DFT results

tetragonal KBH₄, (001)-oriented surface, t_film = 16.3 Å; HSE06; conduction band minimum below the vacuum level: 0.6 eV
Cd2ZnSeTe2 (space group I-4m2), (100) surface, 4.4 Å film; r2SCAN; conduction band minimum below the vacuum level: 3.4 eV
NiSeO3 (space group Pnma), (100) surface, 8.8 Å film; r2SCAN (remark: not the ground state); conduction band minimum below the vacuum level: 5.4 eV
tetragonal PoGa₂Se₄ (space group I4/m), (100)-oriented surface, t_film = 11.3 Å; LDA; conduction band minimum below the vacuum level: 4.9 eV
monoclinic zirconium platinum selenide (Zr₂Pt₃Se₁₀) (space group C2/m), freestanding sheet, 2 layers thick; r2SCAN+rVV10; conduction band minimum below the vacuum level: 4.8 eV
trigonal HgZn₂S₂Se (space group P3m1), (112̄0)-oriented surface, t_film = 7.9 Å; LDA; conduction band minimum below the vacuum level: 4.4 eV
LaBrI2 (space group P21/m), (001) surface, 22.5 Å film; SOGGA; conduction band minimum below the vacuum level: 3.9 eV
ordered SnS₁.₅Se₀.₅, bismuth at the selenium position (BiSe) in a sheet, 1/6 substitution; HISS (remark: doubtful); conduction band minimum below the vacuum level: 5.8 eV